Simulation summary

manganese plutonium selenide (Mn2PuSe4) (Cmcm)
functional: r²SCAN
number of electrons in occupied 3d states per Mn atom: 5.3
band center ε_3d − EF of occupied Mn states: -3.52 eV
number of electrons in occupied 6d states per Pu atom: 2.1
number of electrons in occupied 5f states per Pu atom: 5.3
band center ε_5f − EF of occupied Pu states: -1.07 eV
number of electrons in occupied 4p states per Se atom: 4.7

Ag4TeO5 (C2/c)
functional: r²SCAN
number of electrons in occupied 4d states per Ag atom: 9.9
band center ε_4d − E_VBM of occupied Ag states: -2.34 eV
number of electrons in occupied 5s states per Te atom: 0.7
band center ε_5s − E_VBM of occupied Te states: -10.42 eV
number of electrons in occupied 5p states per Te atom: 1.3
band center ε_5p − E_VBM of occupied Te states: -6.32 eV

Ba2Gd2Si4O13 (C2/c)
functional: r²SCAN
number of electrons in occupied 3p states per Si atom: 0.9
band center ε_3p − E_VBM of occupied Si states: -4.03 eV
number of electrons in occupied 2p states per O atom: 5.1
band center ε_2p − E_VBM of occupied O states: -2.29 eV

intermetallic Ag3Au12In (P-6m2)
functional: r²SCAN
number of electrons in occupied 5p states per In atom: 2.5
band center ε_5p − EF of occupied In states: -4.38 eV

barium bismuth palladium oxide (Ba2BiPdO6) (C2/m)
functional: r²SCAN
number of electrons in occupied 5p states per Ba atom: 5.9
band center ε_5p − E_VBM of occupied Ba states: -10.76 eV
number of electrons in occupied 6s states per Bi atom: 1.0
band center ε_6s − E_VBM of occupied Bi states: -8.91 eV
number of electrons in occupied 6p states per Bi atom: 1.1
band center ε_6p − E_VBM of occupied Bi states: -4.06 eV

Sc2Mg2AgAu2Zn (P-4m2)
functional: r²SCAN
number of electrons in occupied 3d states per Zn atom: 10
band center ε_3d − EF of occupied Zn states: -7.49 eV

akimotoite (MgSiO3)
functional: r²SCAN
number of electrons in occupied 3p states per Si atom: 0.9
band center ε_3p − E_VBM of occupied Si states: -4.47 eV
number of electrons in occupied 2p states per O atom: 5.2
band center ε_2p − E_VBM of occupied O states: -2.46 eV

Pr5Ir4Sn10 (P4/mbm)
functional: r²SCAN
number of electrons in occupied 5p states per Sn atom: 2.7
band center ε_5p − EF of occupied Sn states: -2.90 eV

Sr2Au3Al4Ge (P-4m2)
functional: r²SCAN
number of electrons in occupied 5d states per Au atom: 9.6
band center ε_5d − EF of occupied Au states: -5.41 eV
number of electrons in occupied 3p states per Al atom: 2.4
band center ε_3p − EF of occupied Al states: -3.09 eV
number of electrons in occupied 4s states per Ge atom: 1.4
band center ε_4s − EF of occupied Ge states: -8.53 eV

calcium rhodium gallium arsenide (Ca2Rh4GaAs3) (P-4m2)
functional: r²SCAN
number of electrons in occupied 4d states per Rh atom: 8.4
band center ε_4d − EF of occupied Rh states: -2.87 eV
number of electrons in occupied 4s states per Ga atom: 1.3
band center ε_4s − EF of occupied Ga states: -6.97 eV
number of electrons in occupied 4p states per Ga atom: 2.2
number of electrons in occupied 4s states per As atom: 1.6

intermetallic DyCoSn2 (P-1)
functional: r²SCAN
number of electrons in occupied 5p states per Sn atom: 2.8
band center ε_5p − EF of occupied Sn states: -3.05 eV

barium tin chloride (BaSnCl6) (Cc)
functional: r2SCAN+rVV10
number of electrons in occupied 5p states per Ba atom: 6.0
band center ε_5p − E_VBM of occupied Ba states: -10.95 eV
number of electrons in occupied 5s states per Sn atom: 1.0
band center ε_5s − E_VBM of occupied Sn states: -7.76 eV
number of electrons in occupied 5p states per Sn atom: 1.8
number of electrons in occupied 3p states per Cl atom: 5.5